Simulation summary

Pd2YGeSi in P4/nmm was studied in r²SCAN, where its plasma frequency equals 5.13 eV, its rms Fermi velocity equals 5.88 ×10⁵ m/s, its resistivity times mean free path equals 11.6 ×10⁻¹⁶ Ω m², its lowest plasma frequency equals 4.06 eV, its highest plasma frequency equals 5.60 eV and its resistivity times mean free path along best axis equals 9.92 ×10⁻¹⁶ Ω m².
Within r²SCAN, Co3LaB in Imma is found to have a plasma frequency of 2.25 eV, a rms Fermi velocity of 2.14 ×10⁵ m/s, a resistivity times mean free path of 24.4 ×10⁻¹⁶ Ω m², a lowest plasma frequency of 1.71 eV, a highest plasma frequency of 2.83 eV and a resistivity times mean free path along best axis of 17.9 ×10⁻¹⁶ Ω m².
Ru3Zr2Sc in P4/mmm was studied in r²SCAN, where its plasma frequency equals 5.26 eV, its rms Fermi velocity equals 7.82 ×10⁵ m/s, its resistivity times mean free path equals 14.5 ×10⁻¹⁶ Ω m², its lowest plasma frequency equals 5.02 eV, its highest plasma frequency equals 5.37 eV and its resistivity times mean free path along best axis equals 14.0 ×10⁻¹⁶ Ω m².
Ag2Pt7Y3 in R-3m was studied in r²SCAN, where its plasma frequency equals 2.94 eV, its rms Fermi velocity equals 3.32 ×10⁵ m/s, its resistivity times mean free path equals 20.1 ×10⁻¹⁶ Ω m², its lowest plasma frequency equals 2.77 eV, its highest plasma frequency equals 3.03 eV and its resistivity times mean free path along best axis equals 19.0 ×10⁻¹⁶ Ω m².
Within r²SCAN, Au2Ca2Ba in Cmc2_1 is found to have a plasma frequency of 2.43 eV, a rms Fermi velocity of 3.25 ×10⁵ m/s, a resistivity times mean free path of 30.3 ×10⁻¹⁶ Ω m², a lowest plasma frequency of 2.14 eV, a highest plasma frequency of 2.66 eV and a resistivity times mean free path along best axis of 25.4 ×10⁻¹⁶ Ω m².
PdCa2H6 in I4/mmm was studied in r²SCAN, where its plasma frequency equals 4.55 eV, its rms Fermi velocity equals 10.9 ×10⁵ m/s, its resistivity times mean free path equals 26.0 ×10⁻¹⁶ Ω m², its lowest plasma frequency equals 0.73 eV, its highest plasma frequency equals 5.55 eV and its resistivity times mean free path along best axis equals 17.5 ×10⁻¹⁶ Ω m².
Within r²SCAN, Cr2MnK3Se6 in C2/m is found to have a plasma frequency of 0.49 eV, a rms Fermi velocity of 1.00 ×10⁵ m/s, a resistivity times mean free path of 220 ×10⁻¹⁶ Ω m², a lowest plasma frequency of 0.43 eV, a highest plasma frequency of 0.58 eV and a resistivity times mean free path along best axis of 178 ×10⁻¹⁶ Ω m².
Within r²SCAN, IrRhSc2 in P4/mmm is found to have a plasma frequency of 4.21 eV, a rms Fermi velocity of 6.76 ×10⁵ m/s, a resistivity times mean free path of 20.4 ×10⁻¹⁶ Ω m², a lowest plasma frequency of 4.18 eV, a highest plasma frequency of 4.26 eV and a resistivity times mean free path along best axis of 20.1 ×10⁻¹⁶ Ω m².
Within r²SCAN, Cu8As in I4/mmm is found to have a plasma frequency of 6.19 eV, a rms Fermi velocity of 7.59 ×10⁵ m/s, a resistivity times mean free path of 10.1 ×10⁻¹⁶ Ω m², a lowest plasma frequency of 6.05 eV, a highest plasma frequency of 6.46 eV and a resistivity times mean free path along best axis of 9.26 ×10⁻¹⁶ Ω m².
O3-TiNaS2 in R-3m was studied in r²SCAN, where its plasma frequency equals 1.66 eV, its rms Fermi velocity equals 2.74 ×10⁵ m/s, its resistivity times mean free path equals 50.2 ×10⁻¹⁶ Ω m², its lowest plasma frequency equals 0.06 eV, its highest plasma frequency equals 2.03 eV and its resistivity times mean free path along best axis equals 33.5 ×10⁻¹⁶ Ω m².
Within r²SCAN, Ga3CuIr in C2/m is found to have a plasma frequency of 4.40 eV, a rms Fermi velocity of 6.86 ×10⁵ m/s, a resistivity times mean free path of 18.1 ×10⁻¹⁶ Ω m², a lowest plasma frequency of 3.56 eV, a highest plasma frequency of 5.16 eV and a resistivity times mean free path along best axis of 13.5 ×10⁻¹⁶ Ω m².
Within r²SCAN, Au6PtHf2 in C2/m is found to have a plasma frequency of 3.56 eV, a rms Fermi velocity of 4.83 ×10⁵ m/s, a resistivity times mean free path of 21.0 ×10⁻¹⁶ Ω m², a lowest plasma frequency of 2.89 eV, a highest plasma frequency of 4.25 eV and a resistivity times mean free path along best axis of 15.9 ×10⁻¹⁶ Ω m².
Al2Ga2Ag in R-3m was studied in r²SCAN, where its plasma frequency equals 9.20 eV, its rms Fermi velocity equals 12.8 ×10⁵ m/s, its resistivity times mean free path equals 7.93 ×10⁻¹⁶ Ω m², its lowest plasma frequency equals 8.88 eV, its highest plasma frequency equals 9.35 eV and its resistivity times mean free path along best axis equals 7.65 ×10⁻¹⁶ Ω m².
Within r²SCAN, SnSc2LiO in P4/mmm is found to have a plasma frequency of 2.95 eV, a rms Fermi velocity of 3.93 ×10⁵ m/s, a resistivity times mean free path of 22.8 ×10⁻¹⁶ Ω m², a lowest plasma frequency of 2.84 eV, a highest plasma frequency of 3.00 eV and a resistivity times mean free path along best axis of 21.2 ×10⁻¹⁶ Ω m².
Ga3Pt4Sc2 in C2/m was studied in r²SCAN, where its plasma frequency equals 3.63 eV, its rms Fermi velocity equals 5.85 ×10⁵ m/s, its resistivity times mean free path equals 22.6 ×10⁻¹⁶ Ω m², its lowest plasma frequency equals 2.96 eV, its highest plasma frequency equals 4.59 eV and its resistivity times mean free path along best axis equals 15.4 ×10⁻¹⁶ Ω m².
AlFe4Ti3 in P4/mmm was studied in r²SCAN, where its plasma frequency equals 3.83 eV, its rms Fermi velocity equals 4.65 ×10⁵ m/s, its resistivity times mean free path equals 16.3 ×10⁻¹⁶ Ω m², its lowest plasma frequency equals 2.89 eV, its highest plasma frequency equals 4.22 eV and its resistivity times mean free path along best axis equals 13.7 ×10⁻¹⁶ Ω m².